Simulation summary

the transition state of the gas-phase silylation Cu(acac)2 + SiH2Cl2 → Cu(SiHCl2)(acac) + Hacac (doublet path; Hacac: acetylacetone (enol), acac: acetylacetonate) was studied in ωB97X-D3(BJ), where its r(Cu–O) for the bond being broken equals 1.93 angstrom, its breaking-bond Cu-O MBO equals 0.63, its r(H–Si) for the bond being broken equals 1.77 angstrom, its breaking-bond H-Si MBO equals 0.40, its length of the forming Cu–Si bond equals 2.50 angstrom and its MBO of the forming Cu–Si bond equals 0.53. Within ωB97X-D3(BJ), the gas-phase ligand exchange Cu(dmap)2 + AlCl3 → Cu(dmap)Cl + Al(dmap)Cl2 (dmap: 1-dimethylamino-2-propoxide) is found to have a reacting Cu-O bond length in reactant 1 of 1.88 angstrom, a MBO of the reacting Cu–O bond in reactant 1 of 1.17, a Hirshfeld stockholder charge of the first reactant's copper atom of 0.57 e, a r(Al-Cl) for the reacting bond of reactant 2 of 2.07 angstrom, a MBO of the reacting Al–Cl bond in reactant 2 of 1.27 and a charge on the aluminum centre in the second reactant by Hirshfeld partitioning of 0.54 e.